With DFT (r2SCAN), we obtain for MoCr3N in Pm-3m a DOS at the Fermi level of 0.48 per eV per atom.
Calculations on Ba2Sr5Bi3O2 in I4/mmm with r2SCAN+rVV10 yield a DOS at the Fermi level of 0.35 per eV per atom.
Calculations on W3Mo5 in Pmm2 with DFT (r2SCAN) yield a volume of 15.7 A^3/atom.
With DFT (r2SCAN), we obtain for Nb$_{2}$Te$_{4}$O$_{13}$ in P$\bar{1}$, #2 an elastic constant C$_{45}$ of -0.6 GPa, an elastic constant C$_{46}$ of 0.3 GPa and an elastic constant C$_{56}$ of 10.8 GPa.